First-principles data

Rb₂LiIrI₆ [P3̄m1]
functional: r²SCAN
mean electronic relative permittivity: 3.742
long-wavelength refractive index (mean over directions): 1.934

SrCu₂In₂ [I4/mmm]
functional: BLYP
energy of formation: -0.2 eV per atom